First-principles data

| crystal | space group | case | functional | remark | result |
|---|---|---|---|---|---|
| tetragonal Ta4N3 | I4/mmm, no. 139 | iron incorporated on the tantalum sublattice, B1-derived structure with ordered vacancies, energetically preferred inequivalent site | r2SCAN | - | Bader charge of Fe 0.63 e; magnetic moment of Fe 2.97 μB; relaxation volume -1.7 Å³; shortest Fe-N distance 2.23 Å; shortest Fe-Ta distance 2.76 Å |
| amorphous In-Ga-Zn oxide (In:Ga:Zn = 1:3:6) | - | 7 In atoms, defect-free, quenched sample 8 | HSE06 on r2SCAN geometries | such values missed their lab check, which had only other elements; a learned potential made the glass | mean size of the quadrupole coupling C_Q of ¹¹⁵In (over all) 231 MHz; mean size of the quadrupole coupling C_Q of ¹¹⁵In (over the 6 bonded to 5 O) 237 MHz |
| an O vacancy near the interface of amorphous Al2O3 on β-Ga2O3(-201) | - | 3.1 Å into the amorphous Al2O3 from interface 1, at a site bonded to 3 Al | HISS | one site in one model; a metastable level in HSE06; the same calculation in HSE06 missed its lab check | transition level above valence band of β-Ga2O3 (+1/0) 5.17 eV |
| P diffusion along the coincidence interface of Ir(111) with O-terminated α-quartz SiO2(0001) | - | matched at 13:4 surface cells, rotated by 13.9°, SiO2 strained by -0.4% and -0.4% | PBEsol | the same calculation in r2SCAN missed its lab check; an idealized interface; metastable, as the host can rebuild around the defect | activation energy including any defect formation (along [-101]) 1.50 eV; activation energy including any defect formation (along [1-21]) 1.50 eV; activation energy in the easiest direction minus the bulk's -1.09 eV; activation energy in the easiest direction minus the bulk's, plus the segregation energy -4.55 eV |